Simulation summary

detailed balance with unit sticking on rev-vdW-DF2 gives SiF4 adsorbed on Mo(110) (remark: this method missed its lab check on binding energies) a base-10 logarithm of the desorption rate constant in s⁻¹ at 200 °C of 12.9, a base-10 logarithm of the desorption rate constant in s⁻¹ at 300 °C of 13.1 and a base-10 logarithm of the desorption rate constant in s⁻¹ at 400 °C of 13.2.